Simulation summary

When beta-BiI is calculated with r2SCAN+rVV10, the hole mass (harmonic mean over directions) is 0.488 m_e.

When orthorhombic GeSiO4 [Cmmm] is calculated with GGA-PBEsol, the hole mass (harmonic mean over directions) is 1.272 m_e.

When rhombohedral Zn2SnSiO6 [R3] (+1% biaxial strain in the (0001) plane) is calculated with GGA-PBE, the hole mass (harmonic mean over directions) is 2.401 m_e, the energy relative to the unstrained cell is 2.322 meV/atom and the mean in-plane stress, positive in tension is 3.814 GPa.

We ran GGA-PBEsol on monoclinic Mg2ZnO3 [C2/m] (-2% biaxial strain in the (001) plane) (remark: doubtful) and found that its hole mass (harmonic mean over directions) is 1.447 m_e.

When tetragonal perovskite SrZrO3 is calculated with r²SCAN (remark: doubtful), the hole mass (harmonic mean over directions) is 2.453 m_e.

We ran DFT-LDA on trigonal Ga5Al3S8 [P3m1] and found that its hole mass (harmonic mean over directions) is 0.478 m_e.

We ran DFT-LDA on orthorhombic Sc4InN5 [Immm] (-1.2% uniaxial strain along [001]) and found that its hole mass (harmonic mean over directions) is 0.490 m_e, its energy relative to the unstrained cell is 2.082 meV/atom and its uniaxial stress, positive in tension is -4.584 GPa.

When hexagonal YInH6O6 [P-6] is calculated with GGA-PBE (remark: doubtful), the hole mass (harmonic mean over directions) is 1.154 m_e.